## MnB2I8 (C2/m, No. 12)
DFT-HSE06 results
largest magnitude of the magnetisation integrated over one Mn-centred atomic sphere: 4.58 μB

## NiRa2Te3O12 (R-3m, No. 166)
r2SCAN+U results
oxygen 2p occupation number per atom: 5.1
occupied O 2p band center relative to the valence band maximum: -3.02 eV

## ZnAg6Mg5 (Immm, No. 71)
DFT-r2SCAN results
Ag 4d projected DOS at the Fermi level (states/eV per Ag atom): 0.024
Zn 3d projected DOS at the Fermi level (states/eV per Zn atom): 0.004

## MoAg2TlCl8 (P-1, No. 2)
r2SCAN+U+rVV10 results
largest local spin moment inside an integration sphere: 2.12 μB

## NiTi8Sb2 (C2/m, No. 12)
DFT-r2SCAN results
closest Ti–Ni contact distance: 2.41 angstrom
NN Ti–Ti separation: 2.55 angstrom
closest Ti–Sb contact distance: 2.80 angstrom

## GdNi (Cmcm)
DFT-r2SCAN results
modulus of the nickel nuclear quadrupole coupling e²Qq/h: 10.9 MHz
highest Ni NQR frequency: 6.03 MHz

## beta-tin difluoride
DFT-r2SCAN results
tin 5s occupation number per atom: 1.7
occupied Sn 5s band center relative to the valence band maximum: -3.29 eV
tin 5p occupation number per atom: 0.9
occupied Sn 5p band center relative to the valence band maximum: -3.42 eV
fluorine 2p occupation number per atom: 5.6
occupied F 2p band center relative to the valence band maximum: -4.21 eV

## Hf3Si (Pm-3n)
DFT-r2SCAN results
elastic stiffness constant C11: 244 GPa
elastic stiffness constant C12: 62.1 GPa
elastic stiffness constant C44: 43.1 GPa

## La2Mg12Ag5 (R-3m)
DFT-r2SCAN results
L*: 84
a* value: 4
CIELAB b* (+ yellow, − blue): 10
C* (CIELAB color): 10

## Ir8La3Sr (R3m, No. 160)
DFT-r2SCAN results
average Bader charge of Sr: 1.31 e
average Bader charge of La: 1.51 e
average Bader charge of Ir: -0.73 e

## CuYbSb2 (P4/nmm, No. 129)
DFT-r2SCAN results
g(EF): 0.60 per eV per atom

## In4IrNiSc2 (Amm2, No. 38)
DFT-r2SCAN results
average volume per atom: 19.7 Å³ per atom

## Na2In3GaBr6 (C2/m)
r2SCAN+rVV10 results
average Bader charge of Na: 0.87 e
average Bader charge of In: 0.71 e
average Bader charge of Ga: 0.66 e
average Bader charge of Br: -0.76 e

## SnPdY (P-62m, No. 189)
DFT-r2SCAN results
enthalpy of formation: -0.98 eV/atom

## Ba2Au4In2Al (I4/mmm)
DFT-r2SCAN results
electronic density of states N(EF) with SO coupling: 0.42 per eV per atom

## Mg2Ba3 (P4/mmm, No. 123)
DFT-r2SCAN results
ωp: 2.78 eV
r.m.s. Fermi speed: 4.04 ×10⁵ m/s
ρ·λ: 27.4 ×10⁻¹⁶ Ω m²
minimum plasma energy ħω_p: 1.96 eV
ωp,max: 3.12 eV
ρλ product along the best axis: 21.4 ×10⁻¹⁶ Ω m²